P substituting for C in W2C in Pbcn (1 in 8) was studied in DFT-r2SCAN, where its ΔE_sub equals 2.42 eV.
Within r2SCAN+D3(BJ), substitutional aluminum on the indium site (site 4 of 6) in GaIn3Se2S2 in P3m1 (1 out of 18) is found to have a ΔE_sub of -0.64 eV.
Within BEEF-vdW, C substituting for Se (6-fold site) in Ti3Se4 in P63/m (1 in 16) (remark: doubtful: it includes the strain energy of another functional's geometry) is found to have a ΔE_sub of 1.97 eV.
Substitutional gallium on the mercury site in HgCu2SiSTe3 in Cm (1 out of 4) was studied in DFT-r2SCAN, where its ΔE_sub equals 0.18 eV.
Within DFT-PBEsol, N substituting for C (site 2 of 4) in NbTi5C6 in P2/m (1 in 24) is found to have a ΔE_sub of -2.16 eV.
P substituting for N (next to 6 Ti) in VTiCN in R3m (1 in 8) was studied in r2SCAN+D3(BJ), where its ΔE_sub equals 4.36 eV.
Substitutional selenium on the arsenic site (next to 1 As and 5 In) in GaInAs2 in Amm2 (1 out of 24) was studied in DFT-PBEsol, where its ΔE_sub equals -0.48 eV.
Substitutional magnesium on the gallium site in ZnGaInO4 in R3m (1 out of 4) was studied in DFT-r2SCAN (remark: doubtful), where its ΔE_sub equals 0.20 eV.
In substituting for Ge (site 4 of 4) in Sn5Ge7 in P2 (1 in 14) was studied in vdW-DF-cx (remark: doubtful: it includes the strain energy of another functional's geometry), where its ΔE_sub equals 0.37 eV.
Within r2SCAN+SOC, Te substituting for Se in TiSn3S6Se2 in C2 (1 in 4) (remark: doubtful: it includes the strain energy of another functional's geometry) is found to have a ΔE_sub of 0.63 eV.
Substitutional zinc on the silicon site in ZrSiS in P4/nmm (1 out of 8) was studied in DFT-r2SCAN (remark: doubtful), where its ΔE_sub equals 0.83 eV.
Within DFT-r2SCAN, substitutional aluminum on the tin site (next to 3 S and 3 Te) in Sn2Pb4S3Te3 in P3m1 (1 out of 6) is found to have a ΔE_sub of -0.16 eV.
Within MS-PBEl, substitutional nickel on the chromium site (site 1 of 2) in CrMoC2 in P-3m1 (1 out of 8) (remark: doubtful: it includes the strain energy of another functional's geometry) is found to have a ΔE_sub of 1.82 eV.
Within MACE-MPA-0 (machine-learned potential), substitutional manganese on the antimony site in Y8Sb3Te4S in R-3m (1 out of 6) is found to have a ΔE_sub of 3.64 eV.
Within mBEEF, substitutional zirconium on the scandium site in TaScMg2O6 in R3 (1 out of 4) (remark: doubtful: it includes the strain energy of another functional's geometry) is found to have a ΔE_sub of 2.02 eV.
Within DFT-PBEsol, substitutional chromium on the titanium site in geikielite (TiMgO3) in R-3 (1 out of 8) is found to have a ΔE_sub of 4.23 eV.